Task: estimate the r2SCAN meta-GGA result for Ru (space group P6$_{3}$/mmc) (under equibiaxial tensile strain in the (10-10) plane, relaxed along the normal) (remark: not checked against measurements; in r2SCAN an instability sets in before the peak).
Answer: theoretical strength σ$_{th}$ under biaxial loading (first maximum of true stress vs. strain) 44.7 GPa, engineering strain at the ideal biaxial strength 13 % and ideal biaxial strength normalised to the biaxial modulus (σ$_{max}$/M) 0.063